Calculated properties

Within r²SCAN+rVV10, InCrS3 (Cmc21) is found to have an average atomic basin volume of indium from Bader analysis of 17.5 Å³, an average atomic basin volume of chromium from Bader analysis of 10.2 Å³ and an average atomic basin volume of sulfur from Bader analysis of 25.0 Å³. Within DFT-r2SCAN, CrFe5Ir6 (Immm) is found to have a largest local spin moment inside an integration sphere of 3.27 μB. Within DFT-r2SCAN, Pd2Pt3Ag (P-3m1) is found to have a T_C of 237 K, a T_ord (mean field) of 346 K, an asymptotic Curie temperature of 343 K and a total magnon bandwidth W_mag of 537 meV. TiCrAlC (P-3m1) was studied in DFT-r2SCAN, where its mean atoms-in-molecules (AIM) charge on Ti equals 1.41 e, its mean atoms-in-molecules (AIM) charge on Cr equals 0.57 e, its mean atoms-in-molecules (AIM) charge on Al equals -0.20 e and its mean atoms-in-molecules (AIM) charge on C equals -1.78 e.